DFT (LDA) run on TiNb3Ir8 (P-4m2) (remark: doubtful: it includes the strain energy of another functional's geometry) finished: E_f = -0.20 eV per atom
DFT-PBE run on intermetallic Fe3Al (No. 225) finished: net spin moment = 1.49 μB/atom; vs observed: saturation moment per atom 1.3 μB
SevenNet-0 (machine-learned potential) run on Ca2TiSnO6 (calcium titanium tin oxide) (No. 87) (remark: without LO-TO splitting) finished: highest Γ-point phonon frequency = 782 cm^-1
DFT-HSE06 run on PbSiS3 (No. 161), +2% uniaxial strain parallel to [0001] finished: calculated energy band gap = 2.17 eV
rev-vdW-DF2 run on GeBi2Sb2Te7 (No. 156), under biaxial strain of -3% in the (0001) plane (remark: doubtful: the gap is so narrow that the bands may be crossed or inverted) finished: calculated energy band gap = 0.14 eV
DFT-r2SCAN run on intermetallic NbMoRuCo (No. 47) finished: N(E) within ~0.2 eV of EF = 1.004 states/eV per atom, Fermi velocity averaged over the Fermi surface = 4.717 10⁵ m/s
DFT-PBEsol run on Sr3Fe2O5 (Immm), +1% biaxial strain in the (001) plane finished: cell volume per atom = 13.6 A^3/atom
HSE06@PBE run on ordered CdSe0.25Te0.75 (No. 25), under biaxial strain of -4.5% in the (100) plane finished: calculated lowest direct band-gap energy E_dir = 1.079 eV